Task: estimate the r2SCAN+D3(BJ) result for Y substituting for Sr in SrPt4P6 (C2/c) (1 in 4).
Answer: substitution energy E_sub 0.05 eV

Q: What does DFT (PBEsol) give for Pd2SnPbF12 (R-3m, no. 166) (remark: doubtful: the cell and its end members may not have kept one structure)?
A: The mixing enthalpy with respect to R-3m PdPbF6 and R-3m PdSnF6 is -0.121 meV per atom.

Task: estimate the DFT (r2SCAN) result for the (10-11) surface of Ti4In3 (P63/m) (7.8 Å film).
Answer: average nearest-neighbor distance 2.742 Å, distance between the top and bottom atomic planes of the slab 6.846 Å and smallest interatomic separation 2.477 Å

Q: What does DFT (r2SCAN) give for zirconium incorporated on the molybdenum sublattice in TaMoN (P4/nmm, no. 129) (site fraction 1/8)?
A: The density of states within about 0.4 eV of the Fermi energy is 0.304 states/eV per atom.

Task: estimate the HSEsol+SOC result for a sheet of InTaOBr4 (C2) (2 layers).
Answer: electron affinity χ 5.03 eV

Q: What does r2SCAN+SOC give for cadmium incorporated on the gold sublattice in CuAuO2 (I4122, no. 98) (site fraction 1/8) (remark: doubtful: it includes the strain energy of another functional's geometry)?
A: The substitution energy E_sub is -1.99 eV.

Task: estimate the HISS result for the (010) face of CuNbO3 (P-1, no. 2) (film thickness 9.0 Å).
Answer: calculated electronic band gap 2.95 eV
In experiments on bulk CuNbO3 (C2/m), the band gap is 2.0 eV (approximate value).

Task: estimate the DFT (r2SCAN) result for the (110) surface of VPt (P4/mmm) (5.7 Å film).
Answer: vacuum work function 4.77 eV

Q: What does hybrid DFT (HSE06) give for YTaN2O (Pnma)?
A: The unit-cell parameter a is 5.683 Å, the b-axis length is 7.792 Å, the c is 5.494 Å, the mass density is 8.569 g/cm³, the average nearest-neighbor distance is 2.101 Å and the smallest interatomic separation is 2.046 Å.

Q: What does DFT (r2SCAN) give for lithium incorporated on the palladium sublattice in PdZn7 (Fm-3m, no. 225) (site fraction 1/4)?
A: The density of states within about 0.4 eV of the Fermi energy is 0.271 states/eV per atom.

Task: estimate the hybrid DFT (HSE06) result for the (110) face of Ag2GeSbS4 (Pmn21, no. 31) (film thickness 10.3 Å).
Answer: calculated smallest valence-to-conduction band gap at the same k-point 2.394 eV

Task: estimate the DFT (r2SCAN) result for the (110) face of La5PtZn4 (P4/mmm, no. 123) (film thickness 7.8 Å).
Answer: vacuum work function 3.03 eV